Calculated properties

Within r2SCAN+SOC, a sheet of NbWS$_4$ is found to have a vacuum work function of 6.06 eV.